Simulation summary

Within HSE06, Ti5MoCo4 (space group P4/mmm) (+1.5% biaxial strain in the (110) plane, other dimensions held) is found to have a density of states within about 0.2 eV of the Fermi level of 0.675 states/eV per atom, an energy relative to the unstrained cell of 7.828 meV/atom and a mean in-plane stress, positive in tension of 5.971 GPa.

Within LAK, WPtRu (space group P4/nmm) (on the lattice of WPtCu) is found to have a density of states within about 0.2 eV of the Fermi level of 0.719 states/eV per atom.

TaPdGe (space group P63mc) was studied in MVS, where its density of states within about 0.2 eV of the Fermi level equals 0.595 states/eV per atom.

Ta3Sb2 (tantalum antimonide) (space group R-3m, #166) was studied in LDA, where its density of states within about 0.2 eV of the Fermi level equals 0.614 states/eV per atom.

intermetallic Ta2Pb (space group I4/mmm, #139) (-2.4% biaxial strain in the (110) plane) was studied in r²SCAN, where its density of states within about 0.2 eV of the Fermi level equals 0.341 states/eV per atom, its mean Fermi velocity equals 5.544 10⁵ m/s, its energy relative to the unstrained cell equals 24.33 meV/atom and its mean in-plane stress, positive in tension equals -8.859 GPa.

Cu3Sn4 (space group C2/m) (on the lattice of Au3Sn4) was studied in PBEsol, where its density of states within about 0.2 eV of the Fermi level equals 0.482 states/eV per atom.

Within MS-PBEl, Ir3Si2 (iridium silicide) (space group P-3m1, #164) is found to have a density of states within about 0.2 eV of the Fermi level of 0.199 states/eV per atom.

Ge2Ga2Se5 (space group R3m, #160) was studied in rVV10, where its density of states within about 0.2 eV of the Fermi level equals 0.188 states/eV per atom.